Simulation summary

Calculations on a surface Ti atom (bonded to 7 Si, and to C of the adsorbate; level with the adsorbate-free surface's top heavy atom) beside intact adsorbed BMe3 on clean C54 TiSi2(001) surface (adsorbate coverage of 0.64 per nm²) with r2SCAN+rVV10 (remark: the thin slab distorts; the surface is metastable, as it has a lower form; a bond of the surface opens) yield a shortest Ti-Si bond distance of 2.57 Å, a max. Ti-Si bond distance of 2.85 Å and a substrate–adsorbate bond distance d(Ti–C) of 2.68 Å.